r2SCAN+rVV10 predicts that a surface Al atom (bonded to 4 O, and to N of the adsorbate; 1.7 Å below the adsorbate-free surface's top heavy atom) beside intact adsorbed SiH2(NEt2)2 on Al$_{2}$O$_{3}$ (amorphous, 7.2 surface OH per nm²) (coverage 0.45 per nm²) (remark: one small patch, and a learned potential made the glass; the surface is metastable, as it has a lower form) has a minimum bond distance r$_{min}$(Al–O) of 1.83 Å, a d$_{max}$(Al–O) of 1.98 Å and an interatomic distance of the Al-N bond (substrate to adsorbate) of 2.10 Å.